Calculated properties

- the reaction TiI* → Ti* + I* on N/Ti-terminated TiN(100): RPBE//rev-vdW-DF2 (remark: this method puts whole depositions too far uphill) reaction energy (each species adsorbed separately) 1.00 eV
- InGaZnO₄ (indium gallium zinc oxide) [#10], oxygen–gallium divacancy (VO–VGa), no cation disorder, lowest-energy defect geometry at each charge: DD-r2SCAN (remark: not checked against measurements) relaxation volume (charge 0) 4.0 Å³
- gas-phase reaction LaCl3(PMe3) → LaCl3 + PMe3: r2SCAN-D4//PBE0-D3(BJ) (remark: not checked against measurements) bond dissociation enthalpy at 298 K 115.0 kJ/mol
- Si₂N₂O (disilicon dinitride oxide) [#36], vacancy on the O sublattice (VO), overall spin moment 0 μB when the defect charge is +2, 1 μB when it is +1: r2SCAN + one-dimensional multiphonon theory with HSE06 coupling (remark: one charge is never the lowest (negative U); from an extrapolated curve; other routes probably dominate; such values missed their lab check badly, and real capture can be far faster) direct multiphonon capture cross-section at 300 K (electron capture at charge +2) 1.9e-19 cm²
- amorphous In-Ga oxide (In:Ga = 3:1), In atom (neighbours O at 2.11, 2.19, 2.20, 2.22 and 2.40 Å; nearest metal In at 3.06 Å; 2.1 Å from the defect) with the most spin in its sphere at an O vacancy (charge +1; the missing O was bonded to 3 In and 1 Ga; nearest metals In at 2.1 Å, In at 2.1 Å, Ga at 2.4 Å, In at 2.6 Å and In at 3.6 Å): r²SCAN (remark: not checked against measurements; a learned potential made the glass; it may ionize in a larger cell; this method's Ga and In couplings were 30 to 70% too small in two measured radicals; the isotropic part lacks core polarization; this form is never the stable one in HSE06) isotropic ¹¹⁵In hyperfine coupling 2273 MHz, principal ¹¹⁵In hyperfine value (smallest in size) 2216 MHz, principal ¹¹⁵In hyperfine value (middle in size) 2218 MHz, principal ¹¹⁵In hyperfine value (largest in size) 2385 MHz
- amorphous SiO2 with 4.1 OH per nm², reaction [C4H12NSi]* + Ru(cymene)(chd) → [C4H12NSi]Ru(cymene)* + chd (Ru(cymene)(chd) = (1,3-cyclohexadiene)(p-cymene)ruthenium) at a full inhibitor layer of bis(dimethylamino)dimethylsilane (bound by SiMe2(NMe2)2 + H* → SiC4H12N* + C2H7N; 2.1 per nm²), less one molecule per cell,, 1.45 nm² cell, gas at 10 Pa: transition-state theory on r2SCAN+rVV10 (remark: not checked against measurements; from a constrained structure, not a true saddle; one patch of a glass that a learned potential made; the reference layer relaxed to a lower form; the slab has a lower form; the true top may be higher; with estimated vibrations) log10 of the prefactor of the reaction from the adsorbed state in s⁻¹ (250 °C) 12.0, log10 of the rate constant of the reaction from the adsorbed state in s⁻¹ (250 °C) -14.4
- the reaction Ru(dmbd)(CO)* → Ru(CO)* + dmbd* on Ru(10-15), dmbd: 2,3-dimethylbutadiene: RPBE//rev-vdW-DF2 (remark: the saddle has no imaginary mode on a rigid slab; the barrier may be too low, as DFT didn't follow the whole path) activation barrier from the adsorbed reactant 0.36 eV
- Bi-doped 3C-SiC (F-43m, 7.6×10²⁰ cm⁻³, 1.56% of C sites substituted), neutral dopants in a periodic supercell, undoped r2SCAN lattice parameters, without SOC: LAK on r2SCAN geometries (remark: not checked against measurements; the valence band edge is ill-defined) theoretical mean energy of the Bi p level in the gap (above the valence band edge) 0.33 eV, theoretical bottom of the Bi p level in the gap (above the valence band edge) -0.15 eV, theoretical top of the Bi p level in the gap (above the valence band edge) 0.61 eV, filling of the Bi p level in the gap 100 %, share on Bi of the Bi p level in the gap 28 %
- Si₄O₅N₂ glass, one CO molecule, most stable site in a single supercell, center 2.86 Å from the nearest unperturbed host atom, shortest guest–host distance d(C–O) = 2.70 Å: r2SCAN+rVV10 (remark: not checked against measurements; a learned potential made the glass; for the intact gas, which may also react with the glass) solution energy (from the free gas, negative if bound) -0.16 eV, zero-point correction to the solution energy 0.04 eV
- Ge₂Ni₂Y [#139], monocrystalline with (111) top facet, current flow in the plane of that facet and normal to [1-10], zero surface specularity: r2SCAN + a Boltzmann size-effect model (remark: not checked against measurements; its bulk resistivity comes from a calculation that missed its lab check) square-wire resistivity at 295 K (5 nm wide) 31.9 μΩ cm, square-wire resistivity at 295 K (10 nm wide) 23.9 μΩ cm, square-wire resistivity at 295 K (20 nm wide) 19.9 μΩ cm
- precursor complex for gas-phase conversion of Si(OCH₃)₃(CH₂CH₂CH₃) and HOSiH₂OSiH₂OH into Si(OCH₃)₂(CH₂CH₂CH₃)(OSiH₂OSiH₂OH) and CH₃OH, singlet; second reactant: a molecular model of a pair of neighbouring silanols; surface modeled: silica: ωB97X-D3(BJ) H-O distance (bond that the reaction forms) 1.80 Å, H-O Mayer bond order (bond that the reaction forms) 0.04
- rutile TiO2 with 1 Er for Ti and 1 F for O in 8 formula units, lowest arrangement found, stress-free, space group Cm, the ideal rutile cell's axes a ≤ b: r2SCAN+rVV10 (remark: this method missed its lab check; the cell is polar, so this may be a frozen ferroelectric's response; undoped rutile TiO2 comes out much too soft) soft-mode frequency along a 58 cm-1, soft-mode frequency along b 58 cm-1, soft-mode frequency along c 125 cm-1, soft-mode share of the ionic permittivity along a 0.17, soft-mode share of the ionic permittivity along b 0.17, soft-mode share of the ionic permittivity along c 0.16